Calculated properties

Mg segregated at the Σ9 (114)[1-10] symmetric tilt grain boundary in bcc Mo, areal solute density 1/0.84 nm⁻² by RPBE (remark: only its sign in r2SCAN was checked against measurements) → change in ideal work of separation per segregant atom, Rice-Wang thermodynamic model, segregant at its most favourable site on either fracture surface (negative if embrittling) -0.82 eV
Au solute atom at the [001] symmetric tilt Σ5 (210) grain boundary in face-centred cubic Cu, areal solute density 1/0.86 nm⁻² by GGA-PBEsol (remark: only its sign in r2SCAN was checked against measurements) → change in ideal work of separation per segregant atom, Rice-Wang thermodynamic model, segregant remaining at its as-fractured site (negative if embrittling) 0.04 eV
B at the (11-21)[1-100] symmetric tilt grain boundary of hcp Ru, areal solute density 1/0.84 nm⁻² by GGA-PBEsol (remark: only its sign in r2SCAN was checked against measurements) → change in ideal work of separation per segregant atom, Rice-Wang thermodynamic model, segregant remaining at its as-fractured site (negative if embrittling) -1.30 eV